{"compound": "VGaC2", "space_group": "P6_3mc", "system": "(11-20) surface plane, 6.6 Å film", "method": "PBEsol", "electron affinity [eV]": 4.12}
{"compound": "ordered Ga0.5Al0.5N", "space_group": "P3m1", "system": "(11-20) surface plane, 9.4 Å film", "method": "LDA", "electron affinity [eV]": 3.77}
{"compound": "GaTlSe2", "space_group": "I4/mcm", "system": "(100) surface plane, 15.6 Å film", "method": "r²SCAN", "electron affinity [eV]": 4.83}
{"compound": "WSSe", "space_group": "P-3m1", "system": "atomically thin sheet, 2 layers", "method": "PBEsol", "electron affinity [eV]": 3.38}